First-principles data

| compound | case | method | remark | result |
|---|---|---|---|---|
| polar orthorhombic (Pca21) Hf0.5Zr0.5O2 with Ca on 3.12% of the cation sites and compensating vacancies on 1.56% of the O sites | (111) film at -1% biaxial strain, one quasi-random Zr16Hf15CaO63 cell | HSE06 on r2SCAN+rVV10 geometries | not checked against measurements | computed VBM–CBM gap (counting any defect levels) 5.14 eV |
| bare Ru(0001) versus methylated amorphous SiO<sub>2</sub> (a model of SiOCH), with 2.8 Si-CH<sub>3</sub> and 1.4 OH per nm² | initial uptake of tricarbonyl(trimethylenemethane)ruthenium after the inhibitor 3-hexyne (100 Pa; a layer with a one-molecule gap in each cell wherever it stays), precursor partial pressure 10 Pa | transition-state theory on r2SCAN+rVV10 (no better than guessing on published processes) | this method missed its lab check on sticking probabilities; first steps on ideal surfaces, not a film's selectivity; one patch of a glass that a learned potential made; the limits are for a further step that takes 1 s or no time; the slab may have a lower form; this approach missed its lab check on selectivity; uptake on Ru(0001) is rough; uptake on SiOCH may be too low | lower limit of log_10[R<sub>uptake</sub>(Ru(0001))/R<sub>uptake</sub>(SiOCH)] at 250 °C -1.2; lower limit of log_10[R<sub>uptake</sub>(Ru(0001))/R<sub>uptake</sub>(SiOCH)] at 350 °C -1.0; upper limit of the log10 uptake-rate ratio Ru(0001)/SiOCH at 250 °C 0.2; upper limit of the log10 uptake-rate ratio Ru(0001)/SiOCH at 350 °C 2.3 |
| amorphous In-Ga oxide (In:Ga = 3:1) | In atom (bonded to 5 O at 2.14 to 2.18 Å), defect-free, quenched sample 1 | HSE06 on r2SCAN geometries | such values missed their lab check, which had only other elements; a learned potential made the glass | ¹¹⁵In C_Q 240 MHz |
| reaction Ru(acac)3* → Ru(CH3C(O)CHC(CH2)O)(acac)2* + H* on Ru(0001) precovered with 5.0 H per nm² | 1.59 nm² cell, acac: acetylacetonate | RPBE//rev-vdW-DF2 | the search may have missed a lower arrangement of the layer; any barrier to entering the layer is left out | apparent activation barrier, referenced to the gas-phase reactant 1.61 eV |
| O-site F in amorphous Ga-Zn mixed oxide ([Ga]:[Zn] = 1:1) | at an O site with original bond lengths of 1.84 and 1.86 Å (Ga–O) and 1.94 Å (Zn–O) | HSE06 (relaxed in HSE06) | a learned potential made the glass; not checked against measurements; one site in one model | (+1/-1) defect level below the bottom of the conduction band -0.34 eV |
| CH adsorbed on the Ir(111) surface precovered with 5.8 × 10^14 O atoms/cm² | slab cell with a surface area of 1.03 nm² | rev-vdW-DF2 | this method missed its lab check on clean surfaces | formation energy referenced to gas-phase CH<sub>4</sub> and H<sub>2</sub> 0.87 eV; E<sub>ads</sub> − E<sub>ads</sub>(clean surface), positive if weaker 0.46 eV |
| NO adsorbed on IrSi(011) with Si termination (axes b < a < c) | slab cell with a surface area of 1.57 nm² | optB88-vdW//rev-vdW-DF2 | not checked against measurements; lies above a mixture of thinner and denser layers in rev-vdW-DF2 | integral adsorption energy per adsorbate at 5.1 nm⁻² (negative if bound) -1.69 eV |
| amorphous HfO2 with 6.7 OH per nm² | reaction Hf(NMe2)4 → HfC8H24N4(H)* (in which the surface's O-H bond parts, with what it took from the surface in brackets; Hf(NMe2)4 = tetrakis(dimethylamido)hafnium) at a full inhibitor layer of chlorotrimethylsilane (bound by SiMe3Cl + H* → SiC3H9* + HCl; 2.5 per nm²), less one molecule per cell,, 1.19 nm² cell, gas at 10 Pa | transition-state theory on optB88-vdW//r2SCAN+rVV10 | not checked against measurements; one patch of a glass that a learned potential made; with estimated vibrations | log10 of the first-order rate constant for reaction of the adsorbed species, in s⁻¹, at 250 °C 7.7 |